First-principles data

| Compound | System | Theory | Remark | Transition level above valence band of amorphous InGaZnO4 (+2/+1) [eV] |
|---|---|---|---|---|
| defect complex of an oxygen vacancy and an added hydrogen atom near the a-Al2O3/a-InGaZnO4 heterointerface | a-Al2O3 side of interface 1, d = 1.2 Å | HSE06 | one site in one model; a metastable level; the glass itself may hold the carrier; the passivant doesn't stay bonded at the defect; includes a wider rearrangement of the stack; this method missed its lab check | 1.93 |